Computed values

compound  symmetry  functional  mean distance from Nb to its 7 nearest neighbours [Å]
NbTa3N4O4  P1  DFT-r2SCAN  2.098